Calculated properties

## monoclinic praseodymium orthoniobate
HSE06 hybrid DFT results
remark: 4f moments left out
total magnetic moment per atom: 0.0 μ_B/atom